Calculated properties

grain-boundary diffusion of O in the Σ9 (221)[1-10] symmetric tilt boundary of bcc Mo
functional: RPBE
remark: the same calculation in r2SCAN missed its lab check
E_seg relative to the most stable bulk Mo site (negative = bound): -2.60 eV